Calculated properties

* NbCuSn [P63/mmc]: PET-OMAD-S (machine-learned potential) bulk modulus 143 GPa
* orthorhombic TiAgB [#63], -2.4% biaxial strain in the (100) plane: TM volume 12.1 Å³/atom
* monoclinic In₂Ge₂ScGaS₆ [#5]: TM calculated smallest direct gap 0.873 eV
* Al2BAs3 [P3m1], -0.5% uniaxial strain along [0001]: r2SCAN (remark: without LO-TO splitting) top optical phonon 640 cm-1